Computed values

Formula, Symmetry, Theory, Result
NaTlUCl6, P-31c, r²SCAN+U, number of electrons in occupied 3p states per Cl atom 5.4; occupied Cl 3p band center relative to the valence band maximum -2.42 eV
tetragonal In₁₂MgCa₃, P4/mmm, r²SCAN, number of electrons in occupied 5s states per In atom 1.3; centroid of the occupied In 5s PDOS (EF = 0) -5.04 eV; number of electrons in occupied 5p states per In atom 2.1; centroid of the occupied In 5p PDOS (EF = 0) -2.90 eV
C10H12O4, P21/c, r²SCAN+rVV10, number of electrons in occupied 2p states per C atom 2.7; occupied C 2p band center relative to the valence band maximum -4.10 eV; number of electrons in occupied 1s states per H atom 0.7; occupied H 1s band center relative to the valence band maximum -4.32 eV; number of electrons in occupied 2p states per O atom 4.5; occupied O 2p band center relative to the valence band maximum -3.07 eV
CeNiSn, P63/mmc, r²SCAN, number of electrons in occupied 5d states per Ce atom 2.3; centroid of the occupied Ce 5d PDOS (EF = 0) -2.21 eV; number of electrons in occupied 4f states per Ce atom 1.1; centroid of the occupied Ce 4f PDOS (EF = 0) -0.31 eV; number of electrons in occupied 3d states per Ni atom 8.9; centroid of the occupied Ni 3d PDOS (EF = 0) -1.52 eV